First-principles data

r2SCAN run on P_Si + H near the SiO₂/Si(001) interface, 2.7 Å into the Si from interface 1 (remark: one site in one model; this method missed its lab check) finished: Si-H bond length, charge state 0 = 1.479 Å, harmonic Si-H stretch wavenumber, charge state 0 = 2236 cm⁻¹, anharmonic Si–H stretch-mode frequency at charge state 0 = 2171 cm⁻¹, harmonic Si-D bond-stretching wavenumber, charge state q = 0 = 1609 cm⁻¹, anharmonically corrected Si-D stretch wavenumber for charge state 0 = 1575 cm⁻¹